formula	symmetry	case	theory	remark	result	experiment
Ni2AuSn	Fm-3m, no. 225	-	SevenNet-0 (machine-learned potential)	-	formation energy -0.13 eV per atom	-
(001) scheelite-type yttrium orthovanadate surface	-	5.6 Å film	r²SCAN	-	calculated band gap 3.51 eV	bulk YVO4 (I41/amd): band gap = 3.5 eV
(11-20) InAlAsSb surface	R3m, no. 160	8.8 Å film	SCAN	doubtful: it includes the strain energy of another functional's geometry	surface energy 0.60 J/m²	-
Li6O2ClBr	P4/mmm	neutral Li vacancy (2-fold site), 30-atom cell	GGA-PBE	-	net spin moment of the cell 0.990 μB; largest spin moment on one atom 0.248 μB	-
MoSeTe	P63mc	-	HSE06@PBE	-	calculated band gap 1.04 eV	-
(11-20) YScAlN3 surface	P3m1, no. 156	4.8 Å film	SevenNet-0 (machine-learned potential)	-	surface energy 2.07 J/m²	-
(11-20) Al3As2Sb surface	P3m1, no. 156	4.1 Å film	GGA-PBE	-	ionization energy 5.43 eV	-
titanium dioxide(B)	C2/m, no. 12	(001)-oriented surface, 19.0 Å film	DFT-LDA	-	electron affinity 4.91 eV	TiO2 (rutile, P42/mnm): electron affinity = 4 eV
(100) CsCNS surface	Pnma, no. 62	8.2 Å film	GGA-PBEsol	-	calculated band gap 4.11 eV	-
dhcp Al	P63/mmc	(0001) surface, 7.1 Å film	GGA-PBEsol	-	density of states within about 0.2 eV of the Fermi level 0.389 states/eV per atom	-
wurtzite cadmium telluride	P63mc, no. 186	Bi at the Te position, under -3% of biaxial strain in the (0001) plane, 25% Bi	GGA-PBE	-	lattice constant a 4.535 Å; lattice constant c 8.064 Å; mean distance from the doped site to its 4 nearest neighbours 2.960 Å; change in volume per atom 2.881 %	-
(101) t-zirconia surface	-	8.8 Å film	HSE06@PBE	-	calculated band gap 5.75 eV	bulk ZrO2 (tetragonal, P42/nmc): band gap = 5.8 eV
Ni3PtAs8	R-3, no. 148	-	GGA-PBEsol	-	volume 16.1 Å³ per atom	-
Si5C	P-6m2	neutral Si vacancy (site 1 of 5), 36-atom cell	r²SCAN	-	density of states within about 0.4 eV of the Fermi level 0.207 states/eV per atom	-
(010) GaAl3As4 surface	Cm, no. 8	6.0 Å film	HSE06@PBE	-	calculated smallest direct gap 1.628 eV	bulk Ga0.25Al0.75As (alloy, F-43m): smallest direct gap = 2.42 eV (300 K, Schottky barrier photoresponse)
(100) IrPtO4 surface	P-421m, no. 113	9.1 Å film	GGA-PBE	-	work function 6.66 eV	-